Task: estimate the r2SCAN meta-GGA result for a (10-10) slab of hexagonal Br3CdCs (6.6 Å thick film).
Answer: mean nearest-neighbor separation 2.958 angstrom, film thickness t from the outermost nuclear positions 4.365 angstrom and minimum interatomic distance 2.761 angstrom